Task: estimate the DFT (PBEsol) result for Au3PS4 [P-43m].
Answer: Poisson's ratio (Voigt–Reuss–Hill average) 0.452, polycrystalline longitudinal sound velocity 3.504 km/s, polycrystalline shear wave velocity 1.038 km/s and Debye temperature (elastic) 128.7 K

Task: estimate the DFT (PBEsol) result for SnCu4Sb [R-3m].
Answer: Poisson's ratio (Voigt–Reuss–Hill average) 0.451, polycrystalline longitudinal sound velocity 3.752 km/s, polycrystalline shear wave velocity 1.121 km/s and Debye temperature (elastic) 149.5 K